Simulation summary

Q: What does r2SCAN meta-GGA give for hexagonal La₃BeAlS₇ in P6₃, No. 173?
A: The mean atoms-in-molecules (AIM) charge on La is 1.95 e, the mean atoms-in-molecules (AIM) charge on Be is 1.68 e, the mean atoms-in-molecules (AIM) charge on Al is 2.36 e and the mean atoms-in-molecules (AIM) charge on S is -1.41 e.